DFT results

At the r2SCAN+U level, PbBiPuO6 (P-31c) shows an E_form of -1.78 eV/atom.
According to r2SCAN+rVV10, C11H17NO (C2) has an elastic tensor component C44 of 6.2 GPa, an elastic tensor component C55 of 5.6 GPa, an elastic tensor component C66 of 3.3 GPa, an elastic tensor component C15 of -1.8 GPa, an elastic tensor component C25 of -0.1 GPa and an elastic tensor component C35 of -0.1 GPa.
According to r2SCAN meta-GGA, Mg2RhY (Cmcm) has a volume-normalized absorption cross section of a small nanosphere in water (400–700 nm) of 20 μm²/μm³ and a volume-normalized absorption cross section of a small nanosphere in water (700–1350 nm) of 6.2 μm²/μm³.
At the r2SCAN meta-GGA level, Al2B28Ga (P1) shows an average Ga Bader charge of 0.98 e, an average Al Bader charge of 2.41 e and an average B Bader charge of -0.21 e.
At the r2SCAN meta-GGA level, Cu2F6Na (C2/m) shows a density of states effective mass for electrons of 9.5 m_e, a conduction-band effective DOS at 300 K of 7.3e+20 cm^-3, an energy difference from the first conduction band to the next with the same spin of 0.27 eV, an energy distance to the bottom of the conduction band of opposite spin of 4.86 eV, a hole mass of 17 m_e and a mh* (DOS) of 14 m_e.
At the r2SCAN meta-GGA level, Al5Cu2Sr (Immm) shows an average interband ε₂ between 800 and 2500 nm of 21.
At the r2SCAN+rVV10 level, Cl6NaTl2Y (P2_1/c) shows an E_form of -2.03 eV/atom.
According to r2SCAN+rVV10, Br3CuGaI (P1) has a nearest-neighbour bond length d(Ga–Br) of 2.36 angstrom, a nearest-neighbour bond length d(Cu–Br) of 2.45 angstrom and a nearest-neighbour bond length d(Ga–I) of 2.54 angstrom.